DFT results

[r²SCAN] monoclinic hafnium(IV) oxide, defect pair of a Ti substitutional on Hf and F at an interstitial site, ground-state configuration in each charge state (remark: the supercell may bias an open shell's anisotropy; not checked against measurements): slope of the formation energy with tensile biaxial strain in the (001) plane (charge -2, Fermi level at the valence band top) = 4 meV/%, slope of the formation energy with tensile strain under uniaxial stress along [100] (charge -2, Fermi level at the valence band top) = -39 meV/%
[DD-r²SCAN] rhombohedral lanthanum aluminium oxide, Cu substitutional on Al, ground-state configuration in each charge state (remark: rough, as the host's stress is far from linear; the supercell may bias an open shell's anisotropy; not checked against measurements): slope of the formation energy with tensile biaxial strain in the (001) plane (charge -1, Fermi level at the valence band top) = -181 meV/%, slope of the formation energy with tensile strain under uniaxial stress along [100] (charge -1, Fermi level at the valence band top, minimum over orientations) = -53 meV/%, slope of the formation energy with tensile strain under uniaxial stress along [100] (charge -1, Fermi level at the valence band top, maximum over orientations) = -35 meV/%
[HSE06] monoclinic zirconium(IV) oxide, defect pair of a Cl substitutional on O and a N substitutional on O, ground-state configuration in each charge state (remark: the supercell may bias an open shell's anisotropy; unreliable, as a carrier is only weakly bound; not checked against measurements): slope of the formation energy with tensile biaxial strain in the (001) plane (charge -1, Fermi level at the valence band top) = -304 meV/%, slope of the formation energy with tensile strain under uniaxial stress along [100] (charge -1, Fermi level at the valence band top) = -65 meV/%
[HSE06] monoclinic indium gallium zinc oxide (P2/m, No. 10), Ga vacancy, ordered cation distribution, stable (not metastable) configuration for each charge state (remark: a doubtful state; the supercell may bias an open shell's anisotropy; not checked against measurements): slope of the formation energy with tensile biaxial strain in the (001) plane (charge 0) = -147 meV/%, slope of the formation energy with tensile strain under uniaxial stress along [100] (charge 0) = -52 meV/%
[HSE06] theta-aluminum(III) oxide, defect pair of a N substitutional on O and an Al vacancy, ground-state configuration in each charge state (remark: the supercell may bias an open shell's anisotropy; not checked against measurements): slope of the formation energy with tensile biaxial strain in the (001) plane (charge +1, Fermi level at the valence band top) = 96 meV/%, slope of the formation energy with tensile strain under uniaxial stress along [100] (charge +1, Fermi level at the valence band top) = 43 meV/%
[HSE06] cubic magnesium monoxide (Fm-3m, No. 225), Ti substitutional on Mg, ground-state configuration in each charge state (remark: the supercell may bias an open shell's anisotropy; not checked against measurements): slope of the formation energy with tensile biaxial strain in the (001) plane (charge +1, Fermi level at the valence band top, minimum over orientations) = -49 meV/%, slope of the formation energy with tensile biaxial strain in the (001) plane (charge +1, Fermi level at the valence band top, maximum over orientations) = -19 meV/%, slope of the formation energy with tensile strain under uniaxial stress along [110] (charge +1, Fermi level at the valence band top, minimum over orientations) = -23 meV/%, slope of the formation energy with tensile strain under uniaxial stress along [110] (charge +1, Fermi level at the valence band top, maximum over orientations) = -9 meV/%
[HSE06] beta-trisilicon tetranitride (P63/m, No. 176), Ta at an interstitial site, ground-state configuration in each charge state (remark: the supercell may bias an open shell's anisotropy; not checked against measurements): slope of the formation energy with tensile biaxial strain in the (001) plane (charge 0) = 67 meV/%, slope of the formation energy with tensile strain under uniaxial stress along [100] (charge 0) = 19 meV/%
[HSE06] HfZrO4 (Pc), W on Hf's site next to interstitial H, an ordered alloy, in its lowest form at each charge (remark: the supercell may bias an open shell's anisotropy; not checked against measurements): slope of the formation energy with tensile biaxial strain in the (001) plane (charge +1, Fermi level at the valence band top) = 23 meV/%, slope of the formation energy with tensile strain under uniaxial stress along [100] (charge +1, Fermi level at the valence band top) = -10 meV/%
[DD-r²SCAN] rutile germanium(IV) oxide, Cu substitutional on Ge, ground-state configuration in each charge state (remark: the supercell may bias an open shell's anisotropy; not checked against measurements): slope of the formation energy with tensile biaxial strain in the (001) plane (charge -1, Fermi level at the valence band top) = -40 meV/%, slope of the formation energy with tensile strain under uniaxial stress along [100] (charge -1, Fermi level at the valence band top) = -10 meV/%
[r²SCAN] β-gallium sesquioxide (C2/m, No. 12), defect pair of a C substitutional on O and a Si substitutional on Ga, ground-state configuration in each charge state (remark: the supercell may bias an open shell's anisotropy; not checked against measurements): slope of the formation energy with tensile biaxial strain in the (001) plane (charge 0) = -67 meV/%, slope of the formation energy with tensile strain under uniaxial stress along [100] (charge 0) = -9 meV/%
[DD-r²SCAN] tetragonal rutile tin(IV) oxide, W substitutional on Sn, ground-state configuration in each charge state (remark: the supercell may bias an open shell's anisotropy; not checked against measurements): slope of the formation energy with tensile biaxial strain in the (001) plane (charge +1, Fermi level at the valence band top) = 100 meV/%, slope of the formation energy with tensile strain under uniaxial stress along [100] (charge +1, Fermi level at the valence band top) = 20 meV/%
[HSEsol] alpha-quartz silicon(IV) oxide, Fe substitutional on Si, ground-state configuration in each charge state (remark: the supercell may bias an open shell's anisotropy; not checked against measurements): slope of the formation energy with tensile biaxial strain in the (001) plane (charge -1, Fermi level at the valence band top) = -61 meV/%, slope of the formation energy with tensile strain under uniaxial stress along [100] (charge -1, Fermi level at the valence band top, minimum over orientations) = -39 meV/%, slope of the formation energy with tensile strain under uniaxial stress along [100] (charge -1, Fermi level at the valence band top, maximum over orientations) = -4 meV/%
[r²SCAN] cubic yttrium sesquioxide, Si substitutional on Y, ground-state configuration in each charge state (remark: the supercell may bias an open shell's anisotropy; not checked against measurements): slope of the formation energy with tensile biaxial strain in the (001) plane (charge +2, Fermi level at the valence band top, minimum over orientations) = 51 meV/%, slope of the formation energy with tensile biaxial strain in the (001) plane (charge +2, Fermi level at the valence band top, maximum over orientations) = 135 meV/%, slope of the formation energy with tensile strain under uniaxial stress along [110] (charge +2, Fermi level at the valence band top, minimum over orientations) = 11 meV/%, slope of the formation energy with tensile strain under uniaxial stress along [110] (charge +2, Fermi level at the valence band top, maximum over orientations) = 82 meV/%
[HSE06] bixbyite In2O3 (Ia-3), N on O's site next to N on O's site, in its lowest form at each charge (remark: the supercell may bias an open shell's anisotropy; not checked against measurements): slope of the formation energy with tensile biaxial strain in the (001) plane (charge +1, Fermi level at the valence band top, minimum over orientations) = -110 meV/%, slope of the formation energy with tensile biaxial strain in the (001) plane (charge +1, Fermi level at the valence band top, maximum over orientations) = 53 meV/%, slope of the formation energy with tensile strain under uniaxial stress along [110] (charge +1, Fermi level at the valence band top, minimum over orientations) = -37 meV/%, slope of the formation energy with tensile strain under uniaxial stress along [110] (charge +1, Fermi level at the valence band top, maximum over orientations) = 61 meV/%
[r²SCAN] cubic red copper oxide (Pn-3m, No. 224), defect pair of H at an interstitial site and H at an interstitial site, ground-state configuration in each charge state (remark: the supercell may bias an open shell's anisotropy; not checked against measurements): slope of the formation energy with tensile biaxial strain in the (001) plane (charge +1, Fermi level at the valence band top, minimum over orientations) = -44 meV/%, slope of the formation energy with tensile biaxial strain in the (001) plane (charge +1, Fermi level at the valence band top, maximum over orientations) = 17 meV/%, slope of the formation energy with tensile strain under uniaxial stress along [110] (charge +1, Fermi level at the valence band top, minimum over orientations) = -15 meV/%, slope of the formation energy with tensile strain under uniaxial stress along [110] (charge +1, Fermi level at the valence band top, maximum over orientations) = 7 meV/%
[r²SCAN] orthorhombic disilicon dinitride oxide (Cmc21, No. 36), Fe substitutional on Si, ground-state configuration in each charge state (remark: the supercell may bias an open shell's anisotropy; not checked against measurements): slope of the formation energy with tensile biaxial strain in the (001) plane (charge -2, Fermi level at the valence band top) = -246 meV/%, slope of the formation energy with tensile strain under uniaxial stress along [100] (charge -2, Fermi level at the valence band top) = -139 meV/%
[r²SCAN] cubic calcium difluoride (Fm-3m, No. 225), O substitutional on F, ground-state configuration in each charge state (remark: the supercell may bias an open shell's anisotropy; not checked against measurements): slope of the formation energy with tensile biaxial strain in the (001) plane (charge 0, minimum over orientations) = -65 meV/%, slope of the formation energy with tensile biaxial strain in the (001) plane (charge 0, maximum over orientations) = 6 meV/%, slope of the formation energy with tensile strain under uniaxial stress along [110] (charge 0, minimum over orientations) = -17 meV/%, slope of the formation energy with tensile strain under uniaxial stress along [110] (charge 0, maximum over orientations) = 2 meV/%
[r²SCAN] tetragonal hafnium(IV) silicate (I41/amd, No. 141), Si vacancy, ground-state configuration in each charge state (remark: the supercell may bias an open shell's anisotropy; not checked against measurements): slope of the formation energy with tensile biaxial strain in the (001) plane (charge -1, Fermi level at the valence band top) = -103 meV/%, slope of the formation energy with tensile strain under uniaxial stress along [100] (charge -1, Fermi level at the valence band top, minimum over orientations) = -55 meV/%, slope of the formation energy with tensile strain under uniaxial stress along [100] (charge -1, Fermi level at the valence band top, maximum over orientations) = -43 meV/%